Simulation summary

We ran PBEsol on tetragonal TiNbN2 [P4/mmm, No. 123] (biaxially strained by +1.6% in the (110) plane) and found that its theoretical band gap is 0.0 eV.

When monoclinic ScInAl2N4 [Pm, No. 6] is calculated with PBE, the volume is 13 Å³ per atom.

When a freestanding sheet of germanium diselenide (+3.2% equibiaxial in-plane strain) is calculated with PBEsol, the mean distance to the nearest neighbour is 2.587 Å, the height between the outermost atoms is 2.961 Å, the shortest distance from Se to its first shell of neighbours is 2.587 Å and the longest distance from Se to its first shell of neighbours is 2.587 Å.

We ran r2SCAN+rVV10 on monoclinic Ge4SSe2Te [Pm, No. 6] ([100] axis strained by +1.5%, remaining dimensions unchanged) and found that its mean distance to the nearest neighbour is 2.527 Å, its shortest distance from Se to its first shell of neighbours is 2.553 Å and its longest distance from Se to its first shell of neighbours is 2.573 Å.